PET-OMat-S (machine-learned potential) run on NbRu2Al3 intermetallic (P4/mmm, no. 123) (remark: without LO-TO splitting) finished: top optical phonon = 355 cm-1
vdW-DF-cx run on GeSeTe, ultrathin sheet (remark: without LO-TO splitting) finished: top optical phonon = 251 cm-1